1. amorphous ternary oxide containing gallium and zinc in a mole ratio of 2 to 1, O atom (of a hydroxyl; neighbours Ga at 1.94 Å (which has 3 O), Zn at 2.10 Å (4 O), Zn at 2.12 Å (4 O); H at 0.971 Å; 0.97 Å from the defect) at interstitial H (charge -1; as a hydroxyl; nearest metals Ga at 2.4 Å, Zn at 2.5 Å, Ga at 2.7 Å, Zn at 2.8 Å and Ga at 2.9 Å): LAK on r2SCAN geometries (remark: such values missed their lab check; a learned potential made the glass; metals trap two of the electrons; includes a lasting rearrangement of the glass) ¹⁷O NMR quadrupolar coupling parameter C_Q -6.76 MHz, asymmetry parameter η of the electric field gradient tensor 0.65